Within HSE06, HfCoNiIn in F-43m is found to have a calculated band gap of 0.00 eV.
A (010) slab of Ca-Mg-In compound Ca8Mg2In in Imm2, orthorhombic (8.8 Å thick film) was studied in HSE06, where its calculated band gap equals 0.00 eV.
Within HSE06, a (100) slab of Ta-Al compound Ta2Al3 in Fdd2, orthorhombic (4.6 Å thick film) is found to have a calculated band gap of 0.00 eV.
A (100) slab of lanthanum scandium bismuth phosphide La2Sc2Bi2P in I4/mmm, tetragonal (12.1 Å thick film) was studied in r²SCAN, where its calculated band gap equals 0.00 eV.